When a two-dimensional crystal of Ge<sub>2</sub>Bi<sub>3</sub>SbTe<sub>8</sub> (in-plane ε<sub>xx</sub> = ε<sub>yy</sub> = +1.5%) is calculated with MACE-MPA-0 (machine-learned potential), the E(ε) − E(0) is 2.774 meV/atom and the average in-plane stress σ<sub>2D</sub> (+ tensile, − compressive) is 1.214 N/m. When In2GaAlSe6 (space group Cm) is calculated with LDA, the formation enthalpy is -0.56 eV/atom. When ordered Na<sub>0.25</sub>Li<sub>0.75</sub>H (space group Pmmm, orthorhombic) (+1.5% (100) biaxial strain, out-of-plane dimension fixed) is calculated with HSE06@PBE, the calculated direct band gap is 4.498 eV. We ran PBE on Ag<sub>3</sub>Zn<sub>3</sub>Ge<sub>2</sub> (space group Pmm2, orthorhombic) (+2.4% (001) biaxial strain, out-of-plane dimension fixed) and found that its calculated E<sub>gap</sub> is 0.00 eV. When Ge3Pb3C2 (space group R3m) is calculated with revPBE, the electronic density of states near the Fermi level (within about 0.2 eV) is 0.269 states/eV per atom. When Ta<sub>3</sub>Nb<sub>4</sub>Ru<sub>7</sub> (space group P4mm, tetragonal) is calculated with PBE, the V/N is 16.1 Å^3/atom. We ran PET-OMAD-S (machine-learned potential) on SnGe10Si (space group Pm) (remark: without LO-TO splitting) and found that its ω<sub>max</sub>(Γ) is 370 cm⁻¹. When Cd<sub>2</sub>MgS<sub>3</sub> (space group I-4m2, tetragonal) is calculated with PBEsol, the frequency of the lowest Γ-point optical mode (negative values denote imaginary frequencies) is 50.95 cm⁻¹ and the mean electronic dielectric constant ε<sub>∞</sub> is 5.435. When Zn5S3SeTe (space group Imm2) is calculated with r2SCAN, the calculated E<sub>gap</sub> is 1.63 eV. We ran PET-OMat-S (machine-learned potential) on RuCu3 (space group P4/mmm) and found that its C<sub>44</sub> is 90.01 GPa, its ν<sub>VRH</sub> is 0.360, its longitudinal sound velocity v<sub>l</sub> (polycrystalline) is 4.999 km s⁻¹, its v<sub>t</sub> (polycrystal) is 2.337 km s⁻¹ and its Debye temperature from elastic wave velocities is 338.2 K. We ran PBE0 on ordered In<sub>0.5</sub>Sc<sub>0.25</sub>Al<sub>0.25</sub>N (space group Cm, monoclinic) (at the lattice parameters of In<sub>2</sub>GaAlN<sub>4</sub>) and found that its calculated E<sub>gap</sub> is 2.96 eV. When ordered In<sub>0.5</sub>Ga<sub>0.5</sub>N (space group Cm, monoclinic) (under uniaxial strain of +0.8% in the [100] direction) is calculated with PBE, the longest In–neighbour distance in the first coordination sphere is 2.202 angstrom and the mean strain normal to the load axis is -0.213 %. When Mn2Fe2PdNi3 (space group Pmmm) is calculated with MACE-MPA-0 (machine-learned potential), the formation enthalpy is -0.04 eV/atom. When ordered FeHg<sub>0.5</sub>Cd<sub>0.5</sub> (space group Fm-3m, cubic) is calculated with PBEsol (remark: not the ground state), the net spin moment is 0.00 μB/atom. We ran PBEsol on lanthanum yttrium oxide (space group R-3c, rhombohedral) (at 3 GPa) and found that its electron effective mass is 0.64 m_0. We ran rVV10 on V<sub>3</sub>S<sub>4</sub>Se<sub>2</sub> (space group P-3m1, trigonal) (at the lattice parameters of Sn<sub>3</sub>S<sub>4</sub>Se<sub>2</sub>) and found that its D(E<sub>F</sub>) is 1.362 states/eV per atom, its spin polarisation in the vicinity of the Fermi level is 92.87 % and its maximum local spin moment is 1.326 μ_B. We ran PBE on Ge<sub>2</sub>Si (space group I4/mmm, tetragonal) and found that its electronic density of states near the Fermi level (within about 0.2 eV) is 0.437 states/eV per atom, its mean Fermi speed is 11.18 10⁵ m/s and its energy relative to the P3m1 phase is 372.4 meV/atom. We ran RPBE on sodium oxide (space group Pn-3m, cubic) (remark: without LO-TO splitting) and found that its ω<sub>max</sub>(Γ) is 399 cm⁻¹. When TaNbO<sub>5</sub> (space group Pm, monoclinic) (under uniaxial strain of -2.25% in the [100] direction) is calculated with PBE, the calculated direct band gap is 2.387 eV. When Al<sub>3</sub>As<sub>2</sub>Sb (space group Imm2, orthorhombic) is calculated with PBE (remark: doubtful), the reciprocal of the direction-averaged inverse hole effective mass is 0.219 m_0. When ordered Cd<sub>0.2</sub>Zn<sub>0.8</sub>S (space group P3m1, trigonal) (-1% (0001) biaxial strain) is calculated with SevenNet-l3i5+D3(BJ) (machine-learned potential), the E(ε) − E(0) is 1.629 meV/atom and the half-trace of the in-plane stress tensor (compression negative) is -1.285 GPa. When ordered In<sub>0.5</sub>Ga<sub>0.5</sub>S (space group P-6m2, hexagonal) (at the lattice parameters of InGaSe<sub>2</sub>) is calculated with MACE-MPA-0+D3(BJ) (machine-learned potential), the K<sub>0</sub> is 15 GPa. When ordered Ge<sub>0.5</sub>Si<sub>0.5</sub>O<sub>2</sub> (space group F-43m, cubic) is calculated with HSE06, the calculated direct band gap is 6.049 eV. When Fe<sub>2</sub>CoNi (space group P4/mmm, tetragonal) (+0.5% (100) biaxial strain) is calculated with TPSS, the net spin moment is 1.97 μB/atom.